With r2SCAN on HSE06 geometries, we obtain for a defect pair of the H interstitial and the Fe interstitial (Hᵢ–Feᵢ) in Si (charge 0, spin 3/2, about Cs symmetry, nucleus: Fe with 9 Si at 2.39 to 2.88 Å, part of the defect and with the most spin) a spin density integrated over the atom's Voronoi cell of 2.562 electrons.